DFT results

Within DD-PBE0, F on O's site in amorphous In2O3 (at an O site originally bonded to In at 2.07 Å, In at 2.08 Å, In at 2.14 Å, Fermi level at the conduction band minimum, against ½F2 and ½O2) (remark: a learned potential made the glass; not checked against measurements; one site in one model) is found to have a defect formation energy, q = +1 of -1.69 eV.

CCC on the (211) surface of iridium was studied in r2SCAN+rVV10//rev-vdW-DF2 (remark: the same calculation in rev-vdW-DF2 missed its lab check), where its E_f (vs. CH4(g), H2(g)) equals 4.79 eV.

Within r²SCAN, interstitial H near the interface of nitrided SiO2 on the polar faces of 4H-SiC (2.1 Å into the 4H-SiC from interface 2, the C face, (000-1), of 4H-SiC against nitrided SiO2, bonded to 1 C at charge +1, bonded to 1 C at charge -1, Fermi level at the VBM of 4H-SiC, against H2 molecules) (remark: one site in one model; not checked against measurements) is found to have a formation energy (q = +1) of 0.00 eV, a formation energy (q = 0) of 0.73 eV and a formation energy (q = -1) of 1.94 eV.

Within HSE, nitrogen substituting for oxygen in amorphous indium gallium zinc oxide (In:Ga:Zn = 1:2:1) (O site, originally CN = 3 with r(O–Ga) = 1.85, 1.86 Å and r(O–In) = 2.22 Å, EC − EF = 0, w.r.t. ½N2 and ½O2) (remark: a learned potential made the glass; not checked against measurements, and a related check on crystals missed; one site in one model; includes a lasting rearrangement of the glass) is found to have a defect formation energy, q = +1 of 5.68 eV and a defect formation energy, q = -1 of 3.75 eV.